| crystal | case | theory | remark | result |
|---|---|---|---|---|
| amorphous InGaZnO4 of low density (5.53 g/cm³) | Zn atom (neighbours O at 1.92, 1.99 and 2.06 Å; H at 1.66 Å; nearest metal Zn at 3.21 Å; 1.66 Å from the defect) at an O vacancy holding one H (charge -1; as H on metal; the missing O was bonded to 1 In, 1 Ga and 2 Zn; nearest metals Zn at 1.9 Å, Ga at 1.9 Å, In at 2.3 Å, Zn at 2.4 Å and Ga at 3.5 Å) | LAK on r2SCAN geometries | such values missed their lab check; a learned potential made the glass; it may ionize in a larger cell; metals trap two of the electrons, and in HSE06 such forms are almost never as stable as charge +1 | C_Q (e²qQ/h) of ⁶⁷Zn -14.0 MHz; quadrupole asymmetry parameter η 0.47 |
| amorphous In-Ga-Zn oxide (In:Ga:Zn = 2:1:2) | Zn atom (bonded to 4 O; 3.35 Å from the defect) at an O vacancy (charge 0; the missing O was bonded to 1 In, 1 Ga and 1 Zn; nearest metals Ga at 1.5 Å, Zn at 1.6 Å, In at 2.2 Å, Zn at 3.3 Å and Zn at 3.4 Å) | HSE06 on r2SCAN geometries | such values missed their lab check; a learned potential made the glass | C_Q (e²qQ/h) of ⁶⁷Zn -43.1 MHz |